Simulation summary

1. boundary diffusion of Ru in fcc Rh along the Σ11 (113)[1-10] symmetric tilt boundary: DFT (PBEsol) (remark: the same calculation in r2SCAN missed its lab check; not relaxed in its magnetic state) E_seg relative to the most stable bulk Rh site (negative = bound) -0.01 eV
2. Ag (Fm-3m, cubic), in shear on (001) along [110], other stresses relaxed: r2SCAN meta-GGA small-strain shear modulus 42 GPa
3. MoC (P-6m2, hexagonal), one extra Ag atom, having taken the site of one C, which it pushed off: r2SCAN meta-GGA Ag Bader charge -0.28 e, μ(Ag) 0 μB, Ω_rel 20.1 Å^3, nearest Ag–C separation 2.05 Å, nearest Ag–Mo separation 2.34 Å
4. OH⁻-induced splitting of Ga(OH)2(H2O)-AsH2 (GaAs model cluster) at its Ga–As bond under aqueous conditions, no further explicit waters, etchant at 1 mol/L, hydrolysis: ωB97M-V/C-PCM//B3LYP-D4 (remark: this method missed its lab check; the metal has fewer neighbors than in many solids, so may react far more easily than its film; the metal may hold too few waters; with so few waters the barrier may be far off; ωB97M-V's barriers on metals are below measured ones) log10 k (Eyring, per bond, k in s⁻¹, 25 °C, 1 M etchant) -3.2
5. amorphous HfO2 (6.7 OH per nm²) after substitution of Cl for OH at 1.7 per nm², recoil ejection of Cl from the surface, kick along the outward normal to the Cl atom, which has 2 Cl-Hf bonds to the surface and lies 2.32 Å below the highest atom, 1.19 nm² cell at 0 K: r2SCAN molecular dynamics (remark: not checked against measurements; it probably comes clear as an ion, and the cost of making it neutral is counted; a learned potential made the glass) estimated kinetic energy remaining in the outward motion of Cl once free of the surface, given a recoil of 6.859 eV 0.11 eV
6. amorphous In-Zn oxide (In:Zn = 2:1), In atom (neighbours O at 2.03, 2.10 and 2.14 Å; H at 1.74 Å; nearest metal Zn at 3.25 Å; 1.74 Å from the defect) at an O vacancy holding one H (charge -1; as H on metal; the missing O was bonded to 3 In; nearest metals In at 1.8 Å, In at 2.1 Å, In at 2.7 Å, In at 3.5 Å and In at 3.6 Å): r2SCAN meta-GGA (remark: such values missed their lab check, which had only other elements; a learned potential made the glass; it may ionize in a larger cell; metals trap two of the electrons, and in HSE06 such forms are almost never as stable as charge +1) C_Q(¹¹⁵In) -331 MHz, asymmetry η_Q of the quadrupole coupling tensor 0.26
7. GaN, arsenic-calcium pair (As_N–Ca_Ga), charge +2, spin 1/2, about C1 symmetry, nucleus: As with 1 N at 1.88 Å and 2 Ga at 2.36 to 2.38 Å, part of the defect and with the most spin: DD-PBE0 on HSE06 geometries arsenic-75 quadrupolar coupling constant C_Q -221 MHz, Voronoi spin population of the atom 0.424 electrons
8. amorphous InGaZnO4, Ga atom (with a share of the trapped electrons; neighbours O at 1.85, 1.87 and 1.91 Å; nearest metal In at 2.68 Å; 3.06 Å from the defect) at an O vacancy holding one H (charge -1; as H on metal; the missing O was bonded to 1 In, 2 Ga and 1 Zn; nearest metals Zn at 1.9 Å, Ga at 1.9 Å, In at 2.5 Å, Ga at 2.9 Å and Ga at 3.1 Å): HSE06 ΔSCF on r2SCAN geometries (remark: not checked against measurements; a learned potential made the glass; it may ionize in a larger cell; metals trap two of the electrons, and in HSE06 such forms are almost never as stable as charge +1; includes a lasting rearrangement of the glass; without the cell's charged background, about 0.2 eV higher per unit of positive charge) core-electron binding energy shift ΔCEBE of Ga 2p from the Ga mean in the defect-free film -0.85 eV
9. antipolar orthorhombic (Pbca) HfO2 with S on 1.56% of the anion sites, stress-free, Hf32O63S cell: r2SCAN+rVV10 average Bader charge of Hf 2.72 e, average Bader charge of O -1.36 e, average Bader charge of S -1.15 e
10. the reactant complex of the gas-phase oxidative addition RuH2(PF3)3 + CH3OH → RuH3(CH3O)(PF3)3, singlet: ωB97M-V//ωB97X-D3(BJ) (remark: not checked against measurements) 298 K enthalpy referenced to the isolated reactants -88.7 kJ mol⁻¹
11. Zr diffusion along the coincident-site Rh(111)/SiO2(0001) heterointerface (O-terminated α-quartz SiO2), matched at 13:4 surface cells, rotated by 13.9°, SiO2 strained by -1.5% and -1.5%: r2SCAN meta-GGA (remark: this method missed its lab check; an idealized interface; metastable, as the host can rebuild around the defect) energy difference between the substitutional Zr–vacancy pair on Rh sites and the most stable state of Zr there 1.28 eV, energy of interstitial or interstitialcy Zr above the most favourable Zr configuration there 0.92 eV
12. 4H-SiC (P63mc, hexagonal), sulfur-vacancy pair (S_C–Vac_C), 4H polytype, charge +2, on the C site with 4 Si at 1.89 Å and the C site with 4 Si at 1.88 to 1.90 Å: r2SCAN meta-GGA atoms-in-molecules (AIM) charge of one silicon atom 1.4 Å from the defect's center 1.57 e, Si Bader charge averaged over 2 atoms of the type with the lower signed value among 2 types 2.4 Å from the defect center 2.05 e, net Bader charge of one silicon atom located 2.4 Å from the center of the defect, for the higher-valued of 2 kinds of site there 2.73 e, average Bader charge of 2 C atoms 2.7 Å from the defect center -2.70 e, average Bader charge of 2 C atoms 2.8 Å from the defect center -2.73 e, atoms-in-molecules (AIM) charge of one silicon atom 3.2 Å from the defect's center 2.21 e
13. amorphous In-Ga-Zn-O (In:Ga:Zn = 2:3:1), O atom (bonded to 1 In, 1 Ga and 2 Zn; 3.95 Å from the defect) at an O vacancy with one H 2.5 Å away (charge -1; as H on metal; the missing O was bonded to 2 Ga and 1 Zn; the metals nearest to the vacant site are Ga at 1.4 Å, Zn at 1.6 Å, Ga at 2.9 Å, Ga at 3.4 Å and Zn at 3.4 Å): r2SCAN meta-GGA (remark: not checked against measurements; a learned potential made the glass; metals trap two of the electrons, and in HSE06 such forms are almost never as stable as charge +1; without the cell's charged background, about 0.2 eV higher per unit of positive charge; with the core hole its sign may differ) initial-state oxygen 1s core-electron binding energy minus its mean value in the film without defects 0.58 eV, defect-induced initial-state shift in the O 1s binding energy of the same atom -0.02 eV
14. interstitial H near the interface of pseudomorphic Ge on Si(001), 0.0 Å into the Si from interface 1, bonded to 1 Ge + 1 Si at charge +1, bonded to 1 Si at charge -1: r2SCAN meta-GGA (remark: one site in one model; the same calculation in HSE06 missed its lab check) U_eff (q = 0) -0.51 eV
15. rutile SnO2 (P42/mnm), Zn on Sn's site next to interstitial H, charge 0, spin 1/2, about C1 symmetry, nucleus: Sn with 6 O at 1.99 to 2.16 Å, 2.16 Å from the atom with the most spin: r2SCAN on HSE06 geometries (remark: the isotropic part lacks core polarization) a_iso(¹¹⁹Sn) 135 MHz, anisotropic ¹¹⁹Sn hyperfine coupling constant b (A∥ = a + 2b) 6.35 MHz
16. amorphous SiO2 with 4.1 OH per nm², C atom (in a molecule with no bond to the surface; bonded to 2 H, N and C) of intact adsorbed HNEtMe, coverage 0.69 per nm²: HSE06 ΔSCF on r2SCAN+rVV10 geometries (remark: not checked against measurements; one small patch, and a learned potential made the glass; the surface is metastable, as it has a lower form; at best metastable, as a reacted form is lower) core-level C 1s binding-energy shift (relative to C bonded to 2 H, N and C in gaseous HNEtMe) 0.13 eV
17. monoclinic ZrO2, hafnium-nitrogen pair (Hf_Zr–N_O), charge 0, spin 1/2, on the O site with 3 Zr at a mean 2.09 Å, about C1 symmetry, nucleus: O with 3 Zr at 2.17 to 2.27 Å and 1 Hf at 2.24 Å, 2.96 Å from the atom with the most spin: DD-PBE0 on HSE06 geometries (remark: this charge is never the stable one) isotropic ¹⁷O hyperfine constant A_iso -4.89 MHz, ¹⁷O anisotropic hfi parameter (A∥ − a)/2 -2.42 MHz, electric quadrupole interaction constant eQV_zz/h of O-17 -0.84 MHz, Voronoi spin population of the atom 0.014 electrons
18. amorphous In-Ga-Zn-O (In:Ga:Zn = 1:4:1), O atom (bonded to 1 In and 2 Ga at 1.86 to 2.19 Å), defect-free, quenched sample 3: r2SCAN with semicore states (remark: such values missed their lab check; a learned potential made the glass) ¹⁷O quadrupolar coupling constant C_Q 3.80 MHz
19. 2H-WSe2, oxygen-oxygen pair (O_Se–O_Se), 2H polytype, at the measured lattice, charge 0, D3h symmetry: r2SCAN meta-GGA average O–W distance over 3 neighbors for the second of the defect's two O atoms 2.067 Å, average distance between one of the two defect O atoms and 3 neighboring W atoms 2.067 Å, total spin magnetic moment 0 μB
20. polar orthorhombic (Pca21) ZrO2 with Mg on 3.12% of the cation sites and Ta on 6.25% of the cation sites, stress-free, one quasi-random Zr29Ta2MgO64 cell, uniform polarization reversal with the polar and spacer layers swapping roles: DFT-LDA (remark: not checked against measurements) energy difference between the reversed and initial states at fixed dopant positions -0.9 meV per formula unit, ferroelectric polarization P_s along c, half of the total reversal 2P_s 56.3 μC/cm2
21. ordered Mg0.75Cd0.25Te (P-43m, cubic), nitrogen-on-tellurium substitution, an ordered alloy: r2SCAN+rVV10 with HSE06 band edges + a polaron self-interaction correction (remark: spin-orbit coupling matters here, and is left out; the host's gap may be too narrow; this method missed its lab check) acceptor ionization energy (0/-1) 0.38 eV, (0/-1) charge transition level below the CBM 2.37 eV
22. c-BN, copper-on-boron substitution, charge +1, spin 3/2, about Td symmetry, nucleus: B with 4 N at 1.54 to 1.57 Å, 2.61 Å from the atom with the most spin, mean of 12 alike: PBEsol on HSE06 geometries isotropic component of the boron-11 hyperfine interaction -2.42 MHz, ¹¹B anisotropic hyperfine constant b (A∥ = a + 2b) 0.85 MHz, Voronoi spin population of the atom 0.006 electrons
23. ZrC (Fm-3m, cubic), in shear on (111) along [11-2], other stresses relaxed: r2SCAN meta-GGA (remark: not checked against measurements; in r2SCAN an instability sets in before the peak) engineering shear strain γ_m corresponding to the stress maximum 45.5 %
24. the aqueous cleavage of the Si-H bond of Si(CH3)3-H (a cluster model of hydrogen-rich SiC or SiCO) by water, 3 further explicit waters, in pure water, direct path with no adduct: PBE0-D3(BJ)/SMD//B3LYP-D4 (remark: this method missed its lab check; the change with temperature is unreliable) base-10 logarithm of the per-bond Eyring rate (s⁻¹) in neat water at 80 °C -11.9, base-10 logarithm of the per-bond Eyring rate (s⁻¹) in neat water at 160 °C -8.4